Simulation summary

According to DFT (PBE), Na2MnF4 (space group I4/mmm) has a net spin moment of 0.00 μB per atom.
According to PBE+U, Ba2CaV3O9 (space group C2/m, monoclinic) has a net spin moment of 0.20 μB per atom.
At the DFT (r2SCAN) level, MnAu2F8 (space group P21/c, monoclinic) shows a net spin moment of 0.00 μB per atom.
At the DFT (LDA) level, Co2B (space group I4/mcm) (+3% biaxial strain in the (001) plane, other dimensions held) (remark: doubtful) shows a net spin moment of 0.51 μB per atom. Measurements on unstrained Co2B (I4/mcm) find a saturation moment per atom of 0.507 μB (printed per 3d atom).
According to DFT (LDA), Ge2V2Te5 (space group P-3m1) (-1.5% biaxial strain in the (0001) plane) has a net spin moment of 0.45 μB per atom.
According to DFT (PBE), ScBi2FeO6 (space group R3) (+1.5% uniaxial strain along [0001], other dimensions held) (remark: not the ground state) has a net spin moment of 0.50 μB per atom.
At the PBE+D3(BJ) level, HfZrV2S8 (space group P2/m, monoclinic) (magnetic ordering: ferromagnetic) shows a net spin moment of 0.17 μB per atom.
According to DFT (PBE), HgMnS2 (space group Cm) (-1.6% biaxial strain in the (001) plane) has a net spin moment of 0.00 μB per atom.
According to DFT (PBEsol), Sn2V4C3Ge3 (space group P3m1, trigonal) has a net spin moment of 0.23 μB per atom.
According to rSCAN, La2FeAlO6 (space group R-3, rhombohedral) ((0001) plane strained biaxially by +1.6%) (remark: doubtful: the cells may be in different spin or electronic states, so their differences needn't come from the stated change) has a net spin moment of 0.50 μB per atom.
At the DFT (r2SCAN) level, Mn2SSe (space group R-3m) (+4.5% biaxial strain in the (0001) plane, other dimensions held) shows a net spin moment of 0.00 μB per atom.
At the AM05 level, CdMnSb2 (space group P4/nmm) shows a net spin moment of 0.00 μB per atom.
According to WC, V2Si3C3Sn2 (space group P3m1, trigonal) has a net spin moment of 0.47 μB per atom.
According to DFT (PBE), filled skutterudite KCo4Sb12 has a net spin moment of 0.00 μB per atom.
At the PBE+U level, CaNi3Cr4O12 (space group Im-3, cubic) shows a net spin moment of 0.70 μB per atom.
According to DFT (PBE), CsCuBr3 (space group P63/mmc, hexagonal) has a net spin moment of 0.20 μB per atom.